Simulation summary

C_Si + H near the 4H-SiC/SiO2 interface (polar faces), 6.4 Å deep in 4H-SiC, interface 2, C-face (000-1) 4H-SiC/SiO2; r2SCAN (remark: one site in one model; the passivant doesn't stay bonded at the defect; the same calculation in HSE06 missed its lab check); (+1/0) charge transition level above the VBM of 4H-SiC: 1.13 eV; (0/-1) charge transition level above the VBM of 4H-SiC: 2.27 eV